Simulation summary

Task: estimate the PBE result for ScInN2 (space group C2/m).
Answer: enthalpy of formation -0.75 eV atom⁻¹

Task: estimate the MACE-MPA-0 (machine-learned potential) result for rhombohedral C5Ta8 (space group R-3m).
Answer: enthalpy of formation -0.61 eV atom⁻¹